Simulation summary

AlW2 [P42/mnm, #136] by r2SCAN+SOC => volume 15.2 Å³ per atom
ordered In0.5Ga0.5Sb [P3m1, #156] by PET-MAD-S 1.6 (machine-learned potential) => volume 32.0 Å³ per atom
SnNbS2Se2 [Cm, #8] by r2SCAN+D3(BJ) => volume 23.4 Å³ per atom
TaMoS2Te2 [P3m1], +1.6% biaxial strain in the (0001) plane by PBE+D3(BJ) => volume 21.7 Å³ per atom